MnP-type PtSi(010) with one adsorbed F atom per cell, 134 Å² surface cell / DFT (r2SCAN) / mean Si-F bond length between added atoms and the substrate 1.60 Å